Simulation summary

r2SCAN predicts that the 10 O atoms (those within 4 Å of the defect) at an O vacancy holding two H (charge 0; as two H on metals; the missing O was bonded to 2 In and 1 Ga; nearest metals Ga at 1.9 Å, In at 2.3 Å, In at 2.3 Å, In at 3.5 Å and Zn at 4.0 Å) in a-InGaZnO<sub>4</sub> at a low density of 4.75 g/cm³ (remark: not checked against measurements; a learned potential made the glass) has a mean initial-state O 1s binding-energy shift (relative to the same atoms without the defect) of 0.05 eV.